At the r2SCAN+D3(BJ) level, As2 Hg3 I2 in #12 shows a shortest distance from Hg to its first shell of neighbours of 2.522 Å and a longest distance from Hg to its first shell of neighbours of 3.145 Å.